Calculated properties

compound  space group  case  method  remark  quadrupole coupling eQVzz/h of ¹¹B [MHz]  field-gradient asymmetry η  net spin on the atom (in its Voronoi cell) [electrons]  net s spin on the atom (in its PAW sphere) [electrons]  net p spin on the atom (in its PAW sphere) [electrons]
BN  F-43m  C on N's site next to Mg on B's site, charge +1, spin 1/2, about C1 symmetry, nucleus: B with 4 N at 1.52 to 1.58 Å, 1.52 Å from the atom with the most spin  HSE06  probably depends on the cell's size  0.37  0.34  -0.006  -0.003  -0.008